Calculated properties

Compound, Symmetry, System, Method, Result
RhIr2B2, P21/m, -, r²SCAN, field gradient's asymmetry (Rh) 0.78
W2Rh3Ir3, "P-6m2, No. 187", -, r²SCAN, field gradient's asymmetry (Rh) 0.18; field gradient Vzz (Ir) -3.53 ×10²¹ V/m²; field gradient's asymmetry (Ir) 0.94; quadrupole coupling size (Ir) 69.6 MHz; highest NQR line (Ir) 39.6 MHz
TiNiRuPt, "Pmmm, No. 47", -, r²SCAN, field gradient's asymmetry (Ni) 0.10
La2CoIr4P3, "P-4m2, No. 115", -, r²SCAN, field gradient's asymmetry (La) 0.05
Ca2CoIr, R3m, 193Ir Mössbauer spectrum, r²SCAN+rVV10, field gradient's asymmetry (Ir) 0.00
Sr2RhIrGe2, Ibam, -, r²SCAN+rVV10, field gradient's asymmetry (Rh) 0.76
VCr2Ir5, "Immm, No. 71", -, r²SCAN, field gradient's asymmetry (V) 0.18; quadrupole coupling size (V) 0.374 MHz; highest NQR line (V) 0.080 MHz
BaCa3Pt, "Pm-3m, No. 221", -, r²SCAN, field gradient's asymmetry (Ca) 0.00